formula & space group & system & theory & result \\
\hline
Cu2Au2Ag & C2/c & +1.5% biaxial strain in the (001) plane & v2-sregTM & DOS near E$_F$ (about ±0.2 eV) 0.286 states/eV per atom \\
CaPdNiP$_2$ (calcium palladium nickel phosphide) & I$\bar{4}$m2 & - & DFT-PBEsol & DOS near E$_F$ (about ±0.2 eV) 0.416 states/eV per atom; G$_H$ 60.65 GPa; E$_{Hill}$ 157.3 GPa; elastic stiffness coefficient c$_{11}$ 208.6 GPa; elastic stiffness coefficient c$_{12}$ 63.46 GPa; elastic stiffness coefficient c$_{13}$ 98.61 GPa \\
Nb$_2$ZnC (niobium zinc carbide) & P6$_3$/mmc & +2% biaxial strain in the (10-10) plane, other dimensions held & hybrid DFT (HSE06) & DOS near E$_F$ (about ±0.2 eV) 0.249 states/eV per atom; E$_{strained}$ − E$_{unstrained}$ 12.39 meV/atom; average in-plane normal stress (+ tensile, − compressive) 6.863 GPa \\
SrMgZn$_2$Ge$_2$ (strontium magnesium zinc germanide) & P$\bar{3}$m1 & -2.4% biaxial strain in the (0001) plane, other dimensions held & SOGGA & DOS near E$_F$ (about ±0.2 eV) 0.192 states/eV per atom; E$_{strained}$ − E$_{unstrained}$ 13.54 meV/atom; average in-plane normal stress (+ tensile, − compressive) -4.886 GPa \\
In$_2$AlNSb$_2$ & P3m1 & - & DFT (r2SCAN) & DOS near E$_F$ (about ±0.2 eV) 0.160 states/eV per atom \\
intermetallic Zr$_6$RhNi & Pm$\bar{3}$ & on the lattice of Nb6RhNi & DFT (LDA) & DOS near E$_F$ (about ±0.2 eV) 0.980 states/eV per atom \\
In2Ga2NSb3 & P3m1 & +3.6% shear strain between [11-20] and [0001] & DFT (r2SCAN) & DOS near E$_F$ (about ±0.2 eV) 0.142 states/eV per atom; E$_{strained}$ − E$_{unstrained}$ 2.513 meV/atom; shearing stress 0.838 GPa \\
intermetallic TaRh$_2$Zn & P4/mmm & - & vdW-DF2 & DOS near E$_F$ (about ±0.2 eV) 0.867 states/eV per atom; ⟨v$_F$⟩ 4.047 10⁵ m/s; G$_H$ 37.93 GPa; E$_{Hill}$ 104.5 GPa; elastic stiffness coefficient c$_{11}$ 176.9 GPa; elastic stiffness coefficient c$_{12}$ 122.0 GPa \\
intermetallic LaPt$_5$ & P6/mmm & - & PBEsol+SOC & DOS near E$_F$ (about ±0.2 eV) 0.653 states/eV per atom \\
Zr3HfN4 & Pmm2 & - & mBEEF & DOS near E$_F$ (about ±0.2 eV) 0.260 states/eV per atom \\
Mg$_2$Sc$_6$N (magnesium scandium nitride) & Fm$\bar{3}$m & - & DFT (r2SCAN) & DOS near E$_F$ (about ±0.2 eV) 0.797 states/eV per atom; G$_H$ 46.91 GPa; E$_{Hill}$ 113.6 GPa; elastic stiffness coefficient c$_{11}$ 104.5 GPa; elastic stiffness coefficient c$_{12}$ 46.04 GPa; elastic stiffness coefficient c$_{44}$ 64.38 GPa \\
α-Ti & - & +1.5% shear strain between [11-20] and [1-100] & TM & DOS near E$_F$ (about ±0.2 eV) 1.039 states/eV per atom; ⟨v$_F$⟩ 2.856 10⁵ m/s; E$_{strained}$ − E$_{unstrained}$ 0.905 meV/atom; shearing stress 0.789 GPa \\
ZrTi$_3$Si$_4$ (zirconium titanium silicide) & Pm & - & HSEsol & DOS near E$_F$ (about ±0.2 eV) 0.197 states/eV per atom \\
intermetallic Fe$_7$Ga & I4/mmm & +3% biaxial strain in the (110) plane, other dimensions held & AM05 & DOS near E$_F$ (about ±0.2 eV) 0.679 states/eV per atom; DOS spin polarization near E$_F$ -36.76 %; highest spin moment of any atom 2.496 Bohr magnetons \\
intermetallic MgHf$_2$Rh & P4mm & at 6 GPa & optB86b-vdW & DOS near E$_F$ (about ±0.2 eV) 0.429 states/eV per atom; ⟨v$_F$⟩ 4.318 10⁵ m/s \\
CrGe & P213 & +1.5% biaxial strain in the (001) plane, other dimensions held & DFT-PBEsol & DOS near E$_F$ (about ±0.2 eV) 0.953 states/eV per atom; DOS spin polarization near E$_F$ 36.14 %; highest spin moment of any atom 0.851 Bohr magnetons; E$_{strained}$ − E$_{unstrained}$ 7.188 meV/atom; average in-plane normal stress (+ tensile, − compressive) 5.698 GPa \\